## amorphous In-Ga-Zn oxide (In:Ga:Zn = 1:3:6), In atom (bonded to 6 O at 2.08 to 2.27 Å), defect-free, quenched sample 2
LAK on r2SCAN geometries results
remark: such values missed their lab check, which had only other elements; a learned potential made the glass
C_Q (e²qQ/h) of ¹¹⁵In: -197 MHz

## gaseous TaCl⁻, quartet, anion of: tantalum monochloride
ωB97X-D3(BJ) results
zero-point energy: 0.017 eV
harmonic wave number ν̃_harm: 273 cm-1

## a regular Si-Si bond near the interface of SiO2 on Si0.75Ge0.25(001) strained to Si, 1.6 Å into the Si0.75Ge0.25 from interface 1, total charge 0, reaction: among the atoms of Si-Si + H2O, a step that breaks Si-Si and O-H and forms Si-O, Si-H and Si-O
r2SCAN+rVV10 results
remark: one path at one site in one model; not checked against measurements
energy change of the reaction (products minus reactants): 0.26 eV

## an adlayer of atomic N on Mo/Si-terminated tetragonal MoSi2(110), 1.25 nm² cell
harmonic free energies on rev-vdW-DF2 results
remark: not checked against measurements; rough, and ignores reactions; a lower bound, as no denser layer was counted
equilibrium surface density of the adlayer, 200 °C, 10 Pa N₂: 2.4 per nm²
equilibrium surface density of the adlayer, 300 °C, 10 Pa N₂: 2.4 per nm²
equilibrium surface density of the adlayer, 400 °C, 10 Pa N₂: 2.4 per nm²

## a-Si₃N₄ with 4.3 NH₂/nm² and 4.3 NH/nm², reaction N-[C3H7Cl2Si]* + Ru(EtCp)2 → N-Ru(EtCp)* + [C3H7Cl2Si]EtCp (Ru(EtCp)2 = bis(ethylcyclopentadienyl)ruthenium) at a full inhibitor layer of trichloro(propyl)silane (bound by Si(nPr)Cl3 + H* → SiC3H7Cl2* + HCl; 2.6 per nm²), 1.16 nm² cell
HSE06-D3(BJ)//r2SCAN+rVV10 results
remark: not checked against measurements; from a constrained structure, not a true saddle; its edge-sharing tetrahedra may be unusually reactive; one patch of a glass that a learned potential made; the slab has a lower form
E_TS − E(separated reactants): 5.58 eV
activation energy from the adsorbed state: 6.49 eV

## isolated Mo adatom on Co(0001) whose top layer contains Ni at a fraction of 1/4
RPBE results
remark: functionals disagree on its spin; the added element's arrangement is assumed
nearest-neighbour distance to Co at the saddle point for the most facile hop: 2.14 Å
adatom height at the transition state of the easiest hop, relative to the clean surface's outermost atom: 1.65 Å
net Bader charge at the saddle point of the lowest-energy hopping path: 0.36 e
magnitude of the adatom's Hirshfeld magnetic moment (spin only) at the easiest hop's transition state: 1.26 μB

## decomposition of adsorbed W(CO)₄ to adsorbed W(CO)₃ and adsorbed CO on the W(110) surface
r2SCAN+rVV10//rev-vdW-DF2 results
remark: this method puts whole depositions too far uphill
reaction energy at infinite separation of the adsorbed species: -0.13 eV

## Si(001)–SiO₂ interface, Si atom (bonded to 3 O at 1.62 to 1.64 Å and 1 Si at 2.57 Å; 1.3 Å from the defect's centre; 1.2 Å into the amorphous SiO2 from the interface) at an O vacancy (charge 0; 0.5 Å into the amorphous SiO2 from the interface) in a stack
r2SCAN ΔSCF on HSE06 geometries results
remark: atoms' shifts narrowly missed their lab check; one small model of the interface; the frozen core made Si's shifts 12% too large in test molecules
ΔE_B(Si 2p) relative to the same atom in the defect-free system: -0.91 eV

## amorphous HfO₂ capacitor with Ti₃AlC(001) electrodes, Al atom (bonded to 8 Ti at 2.65 to 2.92 Å and 1 Hf at 3.13 Å; in the electrode's outer plane) in a stack
r2SCAN ΔSCF results
remark: atoms' shifts narrowly missed their lab check; one small model of the interface; the stack's own moments are left out
Fermi-level-referenced Al 2p binding energy (calibrated with one measured line): 71.78 eV

## NiSi2 [Fm-3m], As on Si's site next to a vacancy of Si, in the lowest form on its migration path
RPBE results
remark: not checked against measurements
relaxation volume ΔV_rel: -4.6 Å3

## SiH₃ adsorbed on silicon (100)-(2×1) with one OH and one H on every dimer, the OH groups lined up on the same side of the row, coverage 0.85 per nm², intact
r2SCAN+rVV10 results
remark: at best metastable, as a reacted form is lower in r2SCAN+rVV10; a bond of the surface opens
nearest adsorbate Si–surface Si bond distance: 2.35 Å
maximum change in Si–H bond length upon adsorption: 0.011 Å

## NbN [P6̄m2], ruthenium diffusion via vacancies, on Nb's site, paired with a vacancy of Nb, rich limits set by the pure elements or spontaneous vacancies, ignoring other compounds
r2SCAN results
remark: this method missed its lab check; diffusion in real samples may be far faster
Q with thermal equilibrium vacancies (Nb-rich limit): 5.72 eV
Q with thermal equilibrium vacancies (N-rich limit): 3.06 eV